formula  symmetry  theory  remark  result
ScAuGe  P4222  PET-OMat-S (machine-learned potential)  -  ΔE$_f$ -0.34 eV/atom
InGa3Te4  P3m1  PBE+D3(BJ)  doubtful: the gap is so narrow that the bands may be inverted  hole effective mass (harmonic mean over directions) 0.097 mₑ